{"compound": "ZrO2", "space_group": "Pca21", "system": "Dy on Zr's site", "method": "HSE06", "remark": "4f levels left out", "transition level (−/+) above Ev [eV]": 0.84, "transition level (−/+) below Ec [eV]": 4.66}
{"compound": "Li3Sr2NbN4", "space_group": "Pnnm", "system": "(010) surface, ending in half a plane of N over half a plane of Sr, half a plane of N and Li2Nb, from the bulk band edges", "method": "r2SCAN", "EA [eV]": 1.74}
{"compound": "TcSO6F", "space_group": "P21/c", "method": "r²SCAN+rVV10", "formation energy from the elements [eV per atom]": -1.45}
{"compound": "YMo₂SbO₉", "space_group": "C2/c", "system": "F-for-O substitution, site 8f at 0.08 0.01 0.9, in the growth that favours it most", "method": "r²SCAN with HSE06 band edges", "defect formation energy E^f for a mid-gap Fermi level [eV]": 0.62}